Relaxed structures from a DFT study of interstitial Na at the C core of the basal 90° Shockley partial in SiC (P63mc)

They can include metastable forms and reference structures, such as a clean host or a free molecule. Learned potentials proposed many of the starting structures, and made any amorphous part.

The defect in the dipole's cell (C448NaSi448, charge +1), relaxed in r2SCAN:
897
Lattice="19.5304 -20.1947 -1.4829 17.7455 20.1947 1.5496 0 0 12.3107" pbc="T T T"
C 6.991 -2.996 -0.079
Si 5.298 -2.295 -0.094
C 19.098 -17.97 -0.035
Si 20.892 -17.345 -0.034
C 20.982 -15.451 -0.012
C 15.689 -15.424 -0.016
Si 17.461 -14.801 -0.01
Si 22.772 -14.825 -0.004
C 17.499 -12.908 0.012
C 22.814 -12.92 0.021
Si 15.736 -12.276 0.014
Si 21.04 -12.285 0.02
Si 26.387 -12.306 0.046
C 10.43 -10.418 0.024
C 15.736 -10.396 0.033
C 21.052 -10.39 0.04
Si 13.963 -9.78 0.033
Si 19.272 -9.759 0.041
Si 24.618 -9.744 0.049
C 8.647 -7.957 0.006
Si 10.421 -7.366 0.039
C 31.81 -5.314 0.027
Si 6.924 -4.874 -0.03
Si 28.178 -4.572 0.036
C 33.731 -2.81 -0.009
C 28.168 -2.6 0.001
Si 31.963 -2.148 -0.024
C 26.399 -10.392 0.051
C 13.941 -7.901 0.052
C 19.25 -7.863 0.061
C 24.615 -7.829 0.065
C 29.972 -7.821 0.051
Si 15.697 -7.261 0.061
Si 21.022 -7.23 0.066
Si 26.398 -7.174 0.066
C 10.412 -5.516 0.065
C 15.646 -5.376 0.087
C 20.968 -5.339 0.088
C 26.382 -5.254 0.081
Si 12.138 -4.824 0.085
Si 17.395 -4.729 0.092
Si 22.738 -4.692 0.095
C 12.079 -2.932 0.13
C 17.282 -2.835 0.116
C 22.621 -2.799 0.126
Si 15.491 -2.221 0.127
Si 20.796 -2.187 0.12
Si 26.225 -2.075 0.132
C 20.581 -0.304 0.14
Si 18.778 0.323 0.13
Si 10.31 -2.42 0.155
C 15.274 -0.333 0.156
Si 13.465 0.285 0.21
Si 24.05 0.369 0.196
C 25.843 -0.22 0.301
C 9.894 -0.572 0.45
C 8.291 -0.581 1.123
C 29.619 -0.194 1.302
C 2.902 -0.323 1.421
Si 4.707 0.288 1.395
Si 31.408 0.387 1.424
C 4.921 2.179 1.436
Si 18.239 -17.332 1.506
C 23.654 -15.47 1.531
C 18.327 -15.441 1.526
Si 14.833 -14.777 1.527
Si 20.107 -14.811 1.531
C 14.858 -12.894 1.549
Si 7.766 -7.36 1.539
C 7.777 -5.502 1.523
C 4.419 -2.891 1.457
C 30.996 -2.757 1.528
Si 7.882 -2.419 1.451
Si 2.695 -2.222 1.456
Si 34.663 -2.185 1.524
Si 29.206 -2.049 1.499
C 34.874 -0.291 1.487
Si 36.673 0.333 1.5
C 31.585 2.275 1.497
Si 6.756 2.774 1.455
Si 33.358 2.882 1.51
Si 28.167 3.02 1.525
C 6.819 4.681 1.494
C 28.18 4.868 1.54
Si 29.949 5.45 1.538
Si 10.431 10.446 1.543
C 15.798 12.312 1.53
C 21.096 12.278 1.534
Si 17.582 12.931 1.527
Si 22.867 12.876 1.535
Si 12.241 12.979 1.528
C 17.639 14.823 1.505
C 22.899 14.753 1.512
Si 19.427 15.446 1.501
Si 14.095 15.487 1.502
C 19.545 17.345 1.47
Si 17.8 17.993 1.47
C 20.151 -12.912 1.554
C 25.488 -12.941 1.576
Si 13.092 -12.273 1.551
Si 18.382 -12.282 1.555
Si 23.71 -12.291 1.566
C 13.089 -10.406 1.568
C 18.388 -10.393 1.575
C 23.725 -10.387 1.583
Si 11.314 -9.81 1.567
Si 16.613 -9.765 1.576
Si 21.941 -9.753 1.583
Si 27.291 -9.741 1.593
C 11.303 -7.948 1.579
C 16.588 -7.875 1.597
C 21.928 -7.85 1.602
C 27.296 -7.815 1.601
Si 13.054 -7.3 1.593
Si 18.352 -7.243 1.603
Si 23.706 -7.207 1.607
Si 29.079 -7.165 1.589
C 13.018 -5.424 1.62
C 18.295 -5.355 1.626
C 23.665 -5.309 1.628
C 29.091 -5.233 1.576
Si 9.541 -4.928 1.603
Si 14.753 -4.754 1.629
Si 20.055 -4.714 1.632
Si 30.922 -4.657 1.562
Si 25.444 -4.644 1.631
C 21.254 2.229 1.647
C 26.432 2.389 1.638
Si 17.716 2.839 1.643
Si 22.992 2.876 1.646
C 12.248 4.679 1.603
C 17.623 4.728 1.612
C 22.925 4.759 1.611
Si 8.624 5.304 1.567
Si 14.034 5.34 1.603
Si 19.388 5.365 1.608
Si 24.667 5.429 1.596
C 8.637 7.228 1.554
C 13.997 7.245 1.578
C 19.343 7.257 1.584
C 24.645 7.299 1.578
C 29.956 7.319 1.559
Si 12.211 7.875 1.57
Si 17.564 7.882 1.579
Si 22.871 7.89 1.579
Si 28.181 7.919 1.562
C 12.209 9.785 1.55
C 17.552 9.772 1.557
C 22.856 9.762 1.563
Si 15.779 10.411 1.551
Si 21.088 10.392 1.556
Si 26.398 10.374 1.566
C 9.555 -3.095 1.668
C 14.651 -2.858 1.661
C 19.936 -2.821 1.656
C 25.351 -2.745 1.668
Si 12.868 -2.262 1.681
Si 18.131 -2.202 1.657
Si 23.488 -2.157 1.669
C 17.928 -0.316 1.672
C 23.221 -0.279 1.721
Si 16.122 0.31 1.687
Si 21.423 0.338 1.683
C 10.533 2.094 1.668
C 15.954 2.204 1.654
Si 12.332 2.779 1.654
C 12.58 -0.373 1.759
Si 10.708 0.185 1.895
Si 26.624 0.544 1.883
Si 7.476 0.204 2.763
Si 28.832 0.549 2.806
C 5.605 -0.367 2.881
C 19.097 -17.97 3.042
Si 20.891 -17.343 3.043
Si 6.929 -4.865 3.047
C 7.002 -2.989 2.997
Si 5.321 -2.265 2.978
C 32.233 -0.262 2.976
Si 2.051 0.32 2.966
Si 34.03 0.35 3.021
C 7.683 2.103 2.969
C 2.231 2.212 2.984
C 34.202 2.24 3.047
C 29.009 2.395 3.042
Si 4.041 2.828 2.982
Si 30.767 2.944 3.044
Si 5.925 5.339 3.035
C 14.972 14.842 3.045
C 20.281 14.801 3.046
Si 22.059 15.407 3.045
Si 16.773 15.465 3.04
C 16.888 17.363 3.014
C 20.981 -15.45 3.066
C 15.689 -15.424 3.062
Si 17.461 -14.801 3.068
Si 22.771 -14.823 3.073
C 17.499 -12.907 3.09
C 22.814 -12.92 3.099
Si 15.736 -12.276 3.091
Si 21.039 -12.284 3.098
Si 26.388 -12.306 3.121
C 10.43 -10.418 3.102
C 15.736 -10.396 3.111
C 21.052 -10.39 3.117
C 26.399 -10.392 3.128
Si 13.963 -9.78 3.111
Si 19.271 -9.759 3.118
Si 24.618 -9.744 3.126
C 8.648 -7.956 3.083
C 13.941 -7.9 3.13
C 19.25 -7.863 3.139
C 24.615 -7.829 3.142
C 29.973 -7.82 3.128
Si 10.42 -7.362 3.117
Si 15.697 -7.259 3.139
Si 21.022 -7.23 3.144
Si 26.398 -7.174 3.143
C 10.411 -5.51 3.141
C 31.81 -5.314 3.104
Si 28.178 -4.572 3.113
C 33.731 -2.81 3.069
C 28.168 -2.6 3.078
Si 31.963 -2.148 3.054
Si 9.546 2.699 3.147
C 9.53 4.631 3.116
C 14.944 4.713 3.148
C 25.548 4.831 3.136
C 30.813 4.817 3.071
Si 11.327 5.305 3.132
Si 16.719 5.356 3.145
Si 22.036 5.38 3.145
Si 27.303 5.465 3.09
C 11.313 7.226 3.109
C 16.675 7.254 3.12
C 21.999 7.265 3.122
C 27.297 7.325 3.1
Si 9.533 7.875 3.094
Si 14.891 7.878 3.114
Si 20.224 7.882 3.119
Si 25.522 7.909 3.113
C 9.538 9.794 3.082
C 14.884 9.776 3.093
C 20.208 9.765 3.099
C 25.511 9.77 3.106
Si 13.107 10.423 3.086
Si 18.439 10.403 3.092
Si 23.738 10.38 3.099
C 13.126 12.332 3.069
C 18.455 12.298 3.07
C 23.738 12.254 3.08
Si 14.918 12.947 3.065
Si 20.23 12.912 3.069
C 15.644 -5.374 3.164
C 20.968 -5.339 3.166
C 26.382 -5.254 3.158
Si 12.138 -4.821 3.163
Si 17.393 -4.728 3.169
Si 22.738 -4.692 3.173
C 12.081 -2.932 3.21
C 17.278 -2.834 3.193
C 22.621 -2.799 3.203
Si 10.318 -2.411 3.236
Si 15.484 -2.219 3.203
Si 20.796 -2.187 3.198
Si 26.225 -2.075 3.21
C 15.258 -0.332 3.23
C 20.581 -0.304 3.218
Si 18.779 0.323 3.209
C 13.258 2.174 3.202
C 18.615 2.215 3.184
C 23.87 2.259 3.191
Si 15.035 2.822 3.186
Si 20.366 2.851 3.181
Si 25.573 2.969 3.175
C 20.282 4.737 3.151
Si 13.434 0.28 3.276
Si 24.05 0.369 3.274
C 25.843 -0.22 3.379
C 9.892 -0.573 3.531
C 8.303 -0.564 4.181
C 29.619 -0.194 4.38
Si 4.745 0.29 4.448
C 4.427 -2.882 4.527
Si 7.884 -2.401 4.521
Si 2.702 -2.218 4.529
C 2.92 -0.321 4.49
Si 31.408 0.387 4.501
C 4.933 2.182 4.508
Si 6.772 2.771 4.514
C 19.543 17.345 4.55
Si 17.799 17.994 4.549
C 17.993 19.89 4.524
Si 18.239 -17.332 4.583
C 23.655 -15.47 4.607
C 18.327 -15.44 4.604
Si 14.833 -14.776 4.605
Si 20.107 -14.81 4.609
C 14.858 -12.894 4.627
C 20.151 -12.912 4.632
Si 13.092 -12.273 4.628
Si 18.382 -12.282 4.633
Si 23.71 -12.29 4.643
C 13.089 -10.406 4.645
Si 11.314 -9.809 4.644
Si 7.766 -7.359 4.615
C 7.778 -5.501 4.598
Si 30.922 -4.657 4.64
C 30.996 -2.757 4.606
Si 34.662 -2.184 4.602
Si 29.206 -2.049 4.577
C 34.872 -0.291 4.566
Si 36.671 0.334 4.578
C 31.585 2.275 4.575
Si 33.357 2.882 4.588
Si 28.167 3.02 4.602
C 6.82 4.679 4.569
C 28.181 4.868 4.618
Si 8.626 5.297 4.633
Si 29.949 5.45 4.616
C 8.637 7.226 4.63
C 29.956 7.319 4.636
Si 12.209 7.872 4.645
Si 28.181 7.919 4.64
C 12.208 9.783 4.627
C 17.552 9.771 4.634
C 22.857 9.763 4.64
Si 10.431 10.447 4.619
Si 15.778 10.41 4.628
Si 21.089 10.393 4.634
Si 26.398 10.375 4.643
C 15.798 12.311 4.607
C 21.097 12.279 4.612
Si 17.582 12.931 4.605
Si 22.869 12.878 4.614
Si 12.241 12.979 4.605
C 17.638 14.823 4.583
C 22.903 14.755 4.59
Si 19.427 15.447 4.579
Si 14.095 15.487 4.58
C 25.487 -12.939 4.652
C 18.388 -10.393 4.653
C 23.724 -10.387 4.661
Si 16.613 -9.765 4.654
Si 21.941 -9.752 4.661
Si 27.291 -9.74 4.67
C 11.302 -7.946 4.655
C 16.588 -7.874 4.674
C 21.927 -7.85 4.68
C 27.295 -7.815 4.678
Si 13.054 -7.299 4.671
Si 18.352 -7.242 4.68
Si 23.706 -7.207 4.684
Si 29.079 -7.165 4.666
C 13.018 -5.423 4.698
C 18.295 -5.354 4.703
C 23.665 -5.309 4.705
C 29.091 -5.233 4.654
Si 9.54 -4.922 4.681
Si 14.753 -4.753 4.707
Si 20.054 -4.714 4.709
Si 25.445 -4.644 4.708
C 9.554 -3.088 4.747
C 14.651 -2.858 4.74
C 19.935 -2.821 4.733
C 25.351 -2.745 4.746
Si 18.128 -2.202 4.734
Si 23.488 -2.157 4.747
C 17.924 -0.316 4.748
C 10.515 2.087 4.721
C 15.95 2.203 4.727
C 21.255 2.229 4.724
C 26.432 2.389 4.716
Si 12.314 2.775 4.723
Si 17.713 2.838 4.717
Si 22.992 2.876 4.723
C 12.243 4.676 4.68
C 17.622 4.727 4.688
C 22.925 4.759 4.688
Si 14.03 5.337 4.679
Si 19.387 5.365 4.685
Si 24.667 5.429 4.674
C 13.996 7.243 4.655
C 19.343 7.257 4.661
C 24.645 7.299 4.655
Si 17.564 7.881 4.656
Si 22.872 7.891 4.657
Si 12.868 -2.261 4.76
C 12.577 -0.375 4.841
C 23.222 -0.279 4.799
Si 16.115 0.31 4.759
Si 21.424 0.338 4.76
Si 10.706 0.186 4.969
Si 26.624 0.544 4.961
Si 7.482 0.203 5.816
Si 28.832 0.549 5.884
C 5.611 -0.366 5.955
Si 2.058 0.32 6.035
C 7.685 2.104 6.04
C 19.098 -17.97 6.119
Si 20.892 -17.344 6.118
C 20.982 -15.451 6.144
C 15.689 -15.424 6.14
Si 17.461 -14.801 6.146
Si 22.772 -14.824 6.15
Si 6.928 -4.867 6.12
C 7.002 -2.992 6.067
C 33.731 -2.81 6.147
Si 5.323 -2.264 6.052
Si 31.963 -2.148 6.132
C 32.233 -0.262 6.054
Si 34.029 0.35 6.099
C 2.234 2.212 6.058
C 34.202 2.24 6.125
C 29.009 2.395 6.12
Si 4.045 2.828 6.051
Si 30.767 2.944 6.121
C 30.813 4.817 6.149
Si 5.925 5.342 6.107
C 13.126 12.333 6.146
C 18.455 12.298 6.147
Si 14.918 12.947 6.142
Si 20.231 12.914 6.146
C 14.972 14.843 6.122
C 20.283 14.803 6.122
Si 22.063 15.414 6.119
Si 16.772 15.465 6.118
C 16.887 17.362 6.092
C 17.499 -12.907 6.168
C 22.814 -12.92 6.177
Si 15.736 -12.276 6.169
Si 21.04 -12.284 6.175
Si 26.385 -12.301 6.197
C 10.43 -10.418 6.179
C 15.736 -10.396 6.188
C 21.052 -10.39 6.195
C 26.398 -10.389 6.206
Si 13.963 -9.78 6.188
Si 19.272 -9.759 6.196
Si 24.617 -9.742 6.204
C 8.649 -7.958 6.159
C 13.941 -7.9 6.207
C 19.25 -7.863 6.216
C 24.615 -7.828 6.22
C 29.972 -7.82 6.206
Si 10.42 -7.362 6.193
Si 15.697 -7.259 6.216
Si 21.022 -7.23 6.222
Si 26.398 -7.173 6.221
C 10.411 -5.509 6.218
C 15.644 -5.374 6.241
C 20.968 -5.338 6.243
C 26.382 -5.254 6.236
C 31.81 -5.314 6.182
Si 12.138 -4.821 6.241
Si 17.393 -4.728 6.246
Si 28.178 -4.572 6.191
C 28.168 -2.6 6.156
Si 9.545 2.703 6.196
C 9.531 4.635 6.19
C 14.945 4.714 6.224
C 20.281 4.737 6.228
C 25.548 4.831 6.213
Si 11.329 5.308 6.206
Si 16.72 5.357 6.221
Si 22.036 5.38 6.223
Si 27.303 5.465 6.168
C 11.314 7.228 6.187
C 16.676 7.254 6.197
C 21.999 7.265 6.199
C 27.297 7.325 6.177
Si 9.534 7.88 6.166
Si 14.891 7.879 6.19
Si 20.224 7.882 6.196
Si 25.522 7.909 6.19
C 9.538 9.797 6.158
C 14.884 9.776 6.169
C 20.208 9.765 6.176
C 25.512 9.769 6.183
Si 13.108 10.424 6.162
Si 18.439 10.403 6.169
Si 23.738 10.38 6.176
C 23.739 12.254 6.157
Si 22.737 -4.692 6.251
C 12.082 -2.932 6.29
C 17.278 -2.834 6.271
C 22.621 -2.799 6.281
Si 10.319 -2.411 6.316
Si 15.485 -2.219 6.28
Si 20.796 -2.187 6.275
Si 26.225 -2.075 6.288
C 15.26 -0.332 6.308
C 20.58 -0.304 6.294
Si 13.437 0.282 6.349
Si 18.778 0.323 6.284
C 13.262 2.175 6.27
C 18.614 2.215 6.26
C 23.87 2.259 6.269
Si 15.037 2.823 6.258
Si 20.365 2.851 6.257
Si 25.573 2.969 6.253
Si 24.05 0.369 6.351
C 25.843 -0.22 6.457
C 9.891 -0.573 6.617
C 8.299 -0.578 7.237
C 29.619 -0.194 7.458
Si 4.734 0.288 7.512
C 4.422 -2.886 7.598
Si 7.879 -2.42 7.592
Si 2.7 -2.22 7.603
C 2.916 -0.322 7.564
C 34.874 -0.291 7.642
Si 31.408 0.387 7.579
C 4.929 2.181 7.581
Si 6.763 2.778 7.573
C 6.821 4.686 7.643
C 19.545 17.346 7.623
Si 17.801 17.994 7.624
C 17.997 19.891 7.597
Si 18.24 -17.332 7.66
C 23.657 -15.471 7.685
C 18.327 -15.441 7.681
Si 14.833 -14.776 7.682
Si 20.108 -14.811 7.686
C 14.858 -12.894 7.704
C 20.151 -12.913 7.71
C 25.489 -12.939 7.729
Si 13.092 -12.273 7.706
Si 18.382 -12.282 7.711
Si 23.71 -12.29 7.721
C 13.089 -10.406 7.723
C 18.389 -10.394 7.73
C 23.725 -10.387 7.738
Si 11.314 -9.81 7.721
Si 16.613 -9.765 7.731
Si 21.941 -9.752 7.738
Si 27.291 -9.74 7.749
C 11.302 -7.948 7.732
Si 7.766 -7.364 7.691
Si 13.054 -7.301 7.748
Si 29.079 -7.165 7.744
C 7.778 -5.508 7.672
C 29.091 -5.233 7.732
Si 30.922 -4.657 7.718
C 30.996 -2.757 7.684
Si 34.663 -2.185 7.679
Si 29.206 -2.049 7.655
Si 36.674 0.333 7.654
C 31.585 2.275 7.652
Si 33.357 2.883 7.666
Si 28.167 3.02 7.68
C 28.18 4.868 7.696
Si 8.622 5.323 7.693
Si 29.949 5.45 7.693
C 8.636 7.239 7.703
C 13.999 7.247 7.733
C 19.343 7.257 7.738
C 24.645 7.299 7.733
C 29.956 7.319 7.714
Si 12.213 7.88 7.72
Si 17.565 7.882 7.732
Si 22.871 7.891 7.734
Si 28.181 7.918 7.718
C 12.209 9.787 7.703
C 17.552 9.772 7.711
C 22.856 9.762 7.717
Si 10.431 10.447 7.697
Si 15.779 10.412 7.704
Si 21.089 10.392 7.711
Si 26.399 10.374 7.72
C 15.798 12.312 7.684
C 21.097 12.279 7.689
Si 17.582 12.931 7.682
Si 22.869 12.878 7.69
Si 12.241 12.979 7.682
C 17.639 14.824 7.66
C 22.903 14.755 7.666
Si 19.427 15.448 7.655
Si 14.095 15.487 7.657
C 16.588 -7.875 7.751
C 21.927 -7.85 7.757
C 27.295 -7.815 7.756
Si 18.352 -7.243 7.758
Si 23.706 -7.207 7.762
C 13.019 -5.425 7.775
C 18.295 -5.355 7.781
C 23.665 -5.309 7.783
Si 9.539 -4.927 7.759
Si 14.753 -4.754 7.785
Si 20.055 -4.714 7.787
Si 25.444 -4.644 7.786
C 9.553 -3.091 7.826
C 14.652 -2.858 7.818
C 19.936 -2.821 7.811
C 25.351 -2.745 7.824
Si 12.871 -2.262 7.837
Si 18.13 -2.202 7.81
Si 23.488 -2.157 7.824
C 17.928 -0.316 7.824
Si 16.121 0.311 7.834
Si 21.423 0.338 7.837
C 10.543 2.101 7.773
C 15.952 2.204 7.802
C 21.254 2.229 7.802
C 26.432 2.389 7.794
Si 12.34 2.783 7.792
Si 17.715 2.839 7.794
Si 22.992 2.876 7.801
C 12.252 4.684 7.756
C 17.623 4.728 7.765
C 22.925 4.759 7.766
Si 14.038 5.343 7.755
Si 19.388 5.365 7.762
Si 24.667 5.429 7.751
C 12.584 -0.371 7.921
C 23.221 -0.279 7.876
Si 10.717 0.187 8.046
Si 26.624 0.544 8.039
Si 7.433 0.144 8.841
C 5.586 -0.379 9.026
Si 28.831 0.549 8.962
C 6.984 -3.024 9.131
Si 5.313 -2.282 9.126
C 32.234 -0.262 9.132
Si 2.056 0.319 9.111
C 7.671 2.128 9.088
C 2.232 2.211 9.135
Si 4.04 2.827 9.126
C 19.099 -17.97 9.197
Si 20.893 -17.345 9.197
C 20.983 -15.452 9.221
C 15.689 -15.424 9.218
Si 17.461 -14.801 9.223
Si 22.773 -14.825 9.228
C 17.5 -12.908 9.245
Si 15.736 -12.276 9.247
C 8.647 -7.957 9.238
Si 6.919 -4.886 9.191
C 33.731 -2.81 9.224
C 28.168 -2.6 9.234
Si 31.963 -2.148 9.209
Si 34.03 0.35 9.176
C 34.203 2.24 9.202
C 29.009 2.395 9.197
Si 9.632 2.846 9.19
Si 30.767 2.944 9.199
C 30.813 4.817 9.227
Si 5.926 5.344 9.182
Si 27.303 5.465 9.246
Si 9.535 7.88 9.247
C 9.538 9.796 9.237
C 14.885 9.779 9.247
Si 13.108 10.425 9.24
Si 18.439 10.403 9.247
C 13.126 12.334 9.224
C 18.454 12.298 9.225
C 23.738 12.252 9.234
Si 14.919 12.948 9.22
Si 20.23 12.912 9.223
C 14.972 14.843 9.2
C 20.281 14.802 9.199
Si 22.06 15.409 9.194
Si 16.773 15.465 9.195
C 16.888 17.363 9.168
C 22.815 -12.921 9.254
Si 21.04 -12.285 9.253
Si 26.387 -12.305 9.277
C 10.43 -10.418 9.257
C 15.736 -10.396 9.266
C 21.052 -10.39 9.273
C 26.399 -10.392 9.284
Si 13.963 -9.78 9.266
Si 19.272 -9.759 9.274
Si 24.618 -9.743 9.282
C 13.941 -7.9 9.285
C 19.25 -7.863 9.294
C 24.615 -7.829 9.298
C 29.972 -7.82 9.284
Si 10.42 -7.365 9.27
Si 15.697 -7.261 9.293
Si 21.022 -7.23 9.299
Si 26.398 -7.173 9.299
C 10.412 -5.515 9.295
C 15.646 -5.376 9.318
C 20.968 -5.339 9.321
C 26.382 -5.254 9.314
C 31.81 -5.314 9.26
Si 12.14 -4.826 9.318
Si 17.395 -4.729 9.324
Si 22.738 -4.692 9.328
Si 28.178 -4.572 9.269
C 17.281 -2.835 9.348
C 13.273 2.179 9.35
C 18.613 2.215 9.338
C 23.87 2.259 9.346
Si 15.046 2.827 9.335
Si 20.365 2.851 9.335
Si 25.573 2.969 9.33
C 9.548 4.702 9.253
C 14.949 4.718 9.302
C 20.281 4.737 9.306
C 25.548 4.83 9.291
Si 11.357 5.339 9.283
Si 16.724 5.359 9.299
Si 22.036 5.38 9.3
C 11.322 7.244 9.264
C 16.678 7.256 9.275
C 21.999 7.265 9.277
C 27.297 7.325 9.255
Si 14.894 7.883 9.268
Si 20.223 7.881 9.273
Si 25.522 7.908 9.268
C 20.207 9.765 9.253
C 25.512 9.769 9.261
Si 23.738 10.378 9.253
C 12.085 -2.936 9.368
C 22.621 -2.799 9.359
Si 10.319 -2.424 9.397
Si 15.49 -2.221 9.356
Si 20.796 -2.187 9.353
Si 26.225 -2.075 9.365
C 15.271 -0.332 9.383
C 20.58 -0.304 9.372
Si 13.461 0.286 9.418
Si 18.778 0.323 9.362
Si 24.049 0.369 9.429
C 25.842 -0.22 9.534
C 9.91 -0.59 9.711
C 8.213 -0.696 10.286
C 29.619 -0.194 10.535
C 2.912 -0.324 10.642
Si 4.724 0.283 10.594
Si 18.24 -17.332 10.738
C 4.42 -2.892 10.679
Si 7.862 -2.478 10.661
Si 2.697 -2.223 10.682
Si 29.206 -2.049 10.733
C 34.874 -0.291 10.72
Si 36.674 0.333 10.732
Si 31.408 0.387 10.657
Na 8.809 1.212 10.655
C 4.917 2.176 10.662
C 31.585 2.275 10.73
Si 6.726 2.797 10.669
Si 33.358 2.882 10.743
C 6.82 4.689 10.724
C 22.895 14.745 10.742
C 17.639 14.823 10.738
Si 19.427 15.446 10.732
Si 14.095 15.487 10.735
C 19.544 17.345 10.7
Si 17.801 17.994 10.701
C 17.997 19.89 10.674
C 23.656 -15.472 10.763
C 18.327 -15.441 10.759
Si 14.833 -14.777 10.76
Si 20.108 -14.811 10.764
C 14.858 -12.894 10.782
C 20.151 -12.913 10.787
C 25.488 -12.94 10.809
Si 13.092 -12.273 10.784
Si 18.382 -12.282 10.788
Si 23.71 -12.29 10.8
C 13.089 -10.406 10.801
C 18.389 -10.394 10.808
C 23.725 -10.387 10.816
Si 11.314 -9.81 10.799
Si 16.613 -9.765 10.809
Si 21.941 -9.753 10.816
Si 27.291 -9.741 10.827
C 11.302 -7.948 10.81
C 16.588 -7.875 10.829
C 21.927 -7.85 10.835
C 27.295 -7.815 10.834
Si 7.764 -7.363 10.771
Si 13.054 -7.302 10.826
Si 18.352 -7.243 10.836
Si 23.706 -7.207 10.84
Si 29.079 -7.165 10.822
C 7.773 -5.505 10.753
C 29.091 -5.233 10.809
Si 9.541 -4.939 10.837
Si 30.922 -4.657 10.796
C 30.996 -2.757 10.762
Si 34.663 -2.185 10.757
Si 28.167 3.02 10.758
C 12.264 4.704 10.835
C 17.623 4.728 10.844
C 22.925 4.759 10.844
C 28.18 4.868 10.773
Si 8.628 5.309 10.793
Si 14.046 5.354 10.836
Si 19.388 5.366 10.84
Si 24.667 5.429 10.829
Si 29.949 5.45 10.771
C 8.638 7.23 10.786
C 14.004 7.255 10.811
C 19.344 7.258 10.816
C 24.645 7.299 10.81
C 29.956 7.319 10.792
Si 12.216 7.883 10.803
Si 17.565 7.882 10.811
Si 22.871 7.89 10.812
Si 28.181 7.918 10.795
C 12.21 9.789 10.783
C 17.552 9.772 10.79
C 22.856 9.762 10.795
Si 10.431 10.447 10.776
Si 15.779 10.412 10.783
Si 21.087 10.39 10.789
Si 26.398 10.374 10.799
C 15.798 12.312 10.762
C 21.094 12.276 10.767
Si 17.582 12.931 10.76
Si 22.865 12.871 10.767
Si 12.241 12.98 10.761
C 13.02 -5.425 10.853
C 18.295 -5.355 10.859
C 23.665 -5.309 10.861
Si 14.758 -4.759 10.863
Si 20.055 -4.714 10.865
Si 25.444 -4.644 10.864
C 9.55 -3.11 10.901
C 14.663 -2.865 10.895
C 19.936 -2.821 10.889
C 25.351 -2.745 10.902
Si 12.887 -2.284 10.914
Si 18.131 -2.202 10.889
Si 23.488 -2.157 10.902
C 17.928 -0.316 10.903
Si 16.122 0.311 10.915
Si 21.423 0.338 10.916
C 10.626 2.157 10.903
C 15.952 2.205 10.883
C 21.254 2.229 10.879
C 26.432 2.389 10.871
Si 12.377 2.811 10.886
Si 17.715 2.84 10.873
Si 22.992 2.876 10.879
C 12.643 -0.393 10.994
C 23.221 -0.279 10.954
Si 10.852 0.138 11.14
Si 26.624 0.544 11.116
Si 28.832 0.549 12.039
C 5.525 -0.397 12.137
Si 7.312 0.109 12.092
C 32.234 -0.262 12.209
Si 2.055 0.318 12.194
C 7.635 2.095 12.227
C 2.231 2.21 12.216
Si 4.039 2.826 12.215
C 16.889 17.362 12.247
Si 34.03 0.35 12.254
C 34.203 2.24 12.28
C 29.009 2.395 12.275
Si 30.767 2.944 12.277
C 30.813 4.817 12.304
Si 5.925 5.343 12.27
Si 27.303 5.465 12.323
C 11.317 7.235 12.342
C 27.297 7.325 12.333
Si 9.534 7.878 12.328
Si 14.894 7.882 12.348
Si 25.522 7.908 12.345
C 9.538 9.795 12.315
C 14.885 9.778 12.327
C 20.207 9.764 12.332
C 25.511 9.769 12.339
Si 13.108 10.425 12.32
Si 18.438 10.402 12.325
Si 23.737 10.378 12.332
C 13.126 12.334 12.303
C 18.454 12.297 12.303
C 23.736 12.251 12.312
Si 14.919 12.948 12.298
Si 20.229 12.911 12.301
C 14.972 14.843 12.277
C 20.28 14.8 12.277
Si 22.059 15.404 12.272
Si 16.773 15.465 12.273
C 13.278 2.178 12.44
C 18.613 2.215 12.417
C 23.87 2.259 12.424
Si 9.616 2.759 12.433
Si 15.048 2.826 12.422
Si 20.365 2.851 12.413
Si 25.573 2.969 12.408
C 9.539 4.656 12.354
C 14.949 4.717 12.382
C 20.281 4.737 12.384
C 25.548 4.831 12.369
Si 11.343 5.321 12.365
Si 16.723 5.359 12.379
Si 22.036 5.38 12.378
C 16.678 7.256 12.354
C 21.999 7.265 12.355
Si 20.223 7.881 12.352
C 17.996 19.89 13.753
